DFT results

BaSrHfTiO6 (Pmm2, orthorhombic) / PBEsol / average distance from Hf to its 6 nearest neighbors 2.063 Å